Calculated properties

formula  symmetry  system  method  remark  N(E) within ~0.4 eV of E_F [states/eV per atom]
NbWSSe3  P3m1  -  PBE+D3(BJ)  doubtful  0.412
PdPtGeSi  #31  -  LAK  -  0.247
cubic TiC  -  Hf replacing Ti (Hf_Ti), 1-in-16 replacement  DFT (PBE)  -  0.154
NbWS2Te2  #156  -  DFT-LDA  doubtful  0.465